Computed values

Ta2FeCo3 (space group R-3m) by r²SCAN → nearest neighbours (Fe–Co) 2.38 Å, nearest neighbours (Ta–Co) 2.77 Å